First-principles data

YTiO in P4/nmm, tetragonal by DFT (r2SCAN) -> density of states within about 0.2 eV of the Fermi level 0.878 states/eV per atom
Co₃NiGeSi₃ in R3, rhombohedral by DFT (r2SCAN) -> lattice constant a 6.271 Å, lattice constant c 7.757 Å, density 7.399 g/cm³, mean distance to the nearest neighbour 2.314 Å
RbLi₂SbBr₆ in R3̄, rhombohedral by hybrid DFT (HSE06) -> computed smallest direct gap 3.748 eV
Ta₅Co in Cmmm, orthorhombic by EAM (force field) (remark: without LO-TO splitting) -> highest zone-center phonon frequency 176 cm⁻¹
B₆P in R3̄m, rhombohedral, pressurized to 10 GPa by DFT (PBEsol) -> change in volume -4.394 %
MgY₃N in Pm3̄m, cubic by DFT (PBEsol) -> density of states within about 0.2 eV of the Fermi level 1.059 states/eV per atom, shear modulus (Hill average) 50.86 GPa, Young's modulus (Hill average) 125.1 GPa, elastic constant C11 138.4 GPa, elastic constant C12 46.46 GPa, elastic constant C44 54.41 GPa
Mg3CdHg2S6 in C2/m by DSH -> computed smallest direct gap 3.224 eV
ordered CdS₀.₅Se₀.₅ in I4̄2d, tetragonal by DFT (r2SCAN) (remark: without LO-TO splitting) -> highest zone-center phonon frequency 275 cm⁻¹
K2NiF4-type Rb₂ZnF₄ by DFT (PBEsol) (remark: without LO-TO splitting) -> highest zone-center phonon frequency 360 cm⁻¹
CsTlCaBrI₃ in Imm2, orthorhombic by HISS (remark: doubtful) -> hole mass (harmonic mean over directions) 2.466 m_e
MgHgZn₂Te₄ in P3m1, trigonal by PET-OMat-S (machine-learned potential) -> lowest optical phonon at the zone centre (negative if imaginary) 24.09 cm⁻¹
YBrCl2 in P1 by N12-SX -> computed smallest direct gap 5.712 eV
Bi₂O₂Te in I4/mmm, tetragonal, +3% axial strain in the [001] direction by HSE03 -> volume 20.5 Å³ per atom
Rb₃NaAuICl₂ in Pm, monoclinic, [100], [010] shear strain component = +1.5% by DSH+SOC -> computed band gap 4.60 eV
MnAl₂ in P6/mmm, hexagonal by LDA+SOC (remark: not the ground state) -> density of states within about 0.2 eV of the Fermi level 0.853 states/eV per atom, largest spin moment on one atom 1.970 μB, largest orbital moment on one atom, in size 0.005 μB
CoSnF6 in R-3 by DFT (PBEsol) -> lowest optical phonon at the zone centre (negative if imaginary) 111.0 cm⁻¹
Ga5P2Sb3 in R3m by DFT (PBEsol) -> bulk modulus 60 GPa
SrBi₂O₄ in C2/m, monoclinic, +1% axial strain in the [001] direction by r2SCAN+D3(BJ) -> lowest optical phonon at the zone centre (negative if imaginary) 34.71 cm⁻¹
NbPt in P4/mmm, tetragonal by MACE-MPA-0 (machine-learned potential) -> bulk modulus 243 GPa
Ba₂CaZn₃O₃S₃ in R3, rhombohedral, (0001) plane strained biaxially by -4.5% by DFT (r2SCAN) -> strain normal to the (0001) plane 4.228 %
SrRu₂O₆ in P3̄1m, trigonal by PBEsol+DMFT -> largest lasting moment of a d shell in the paramagnet 0.808 μB, largest instantaneous moment of a d shell 1.862 μB, mass enhancement of the quasiparticles 1.962
ordered GaP₀.₈Sb₀.₂ in I4̄m2, tetragonal by GFN1-xTB (tight binding) -> lowest optical phonon at the zone centre (negative if imaginary) 37.39 cm⁻¹
GeSi₂ in I4̄m2, tetragonal by rMGGAC -> computed band gap 1.10 eV
ordered VGe₀.₅Sn₀.₅ in Pmm2, orthorhombic by DFT (PBEsol) -> density of states within about 0.2 eV of the Fermi level 0.765 states/eV per atom
SO₂ in P2₁2₁2₁, orthorhombic, pressurized to 2 GPa by HSE06+D3(BJ) -> lowest optical phonon at the zone centre (negative if imaginary) 68.60 cm⁻¹
cubic SrTiO3 in Pm-3m by DFT (PBEsol) -> computed band gap 1.81 eV [observed: band gap = 3.3 eV (perovskite)]
TiNbMo3 in R3m by DFT (PBEsol) -> bulk modulus 223 GPa
Ti6GaSb in Pm-3 by DFT (LDA) -> volume 15.9 Å³ per atom
SrPbSe₂ in R3̄m, rhombohedral by DFT (PBEsol) -> volume 29.2 Å³ per atom
NaIBr₂ in R3̄m, rhombohedral by DFT (PBEsol) -> elastic constant C44 -0.24 GPa
ordered Ta₀.₅Nb₀.₅Mo₂ in P3̄m1, trigonal by DFT (PBEsol) (remark: without LO-TO splitting) -> highest zone-center phonon frequency 258 cm⁻¹
antiperovskite Mn3HgN in Pm-3m by DFT (r2SCAN) (remark: not the ground state) -> volume 13.4 Å³ per atom